α-quartz SiO2 (P3221), Hf on Si's site next to interstitial H, net spin 0 μB at charge +1 and 1 μB at charge 0 by r2SCAN + one-dimensional multiphonon theory with HSE06 coupling (remark: one charge is never the lowest (negative U); such values missed their lab check badly, and real capture can be far faster) -> hole capture cross section by direct multiphonon emission at 300 K for the defect in charge state 0 1.2e-24 cm²
Mo(110) (clean surface), C atom (bonded to 3 H and Hf, and to 2 Mo of the surface) of intact adsorbed HfCp2Me2, coverage 0.89 per nm² by PBEsol ΔSCF on r2SCAN+rVV10 geometries (remark: not checked against measurements; partly dissociated, with a bond stretched by over 18%; at best metastable, as a reacted form is lower) -> core-level C 1s binding-energy shift (relative to C bonded to 3 H and Hf in gaseous HfCp2Me2, after adding the adsorbate-free surface's work function) 0.78 eV